Simulation summary

Q: What does DFT (PBEsol) give for ScAgSe2 in P-421m?
A: The directional harmonic mean hole mass ⟨1/mh*⟩⁻¹ is 0.403 m_e, the Hill shear modulus is 31.37 GPa, the E_Hill is 81.55 GPa, the elastic tensor component C11 is 103.5 GPa and the elastic tensor component C12 is 45.71 GPa.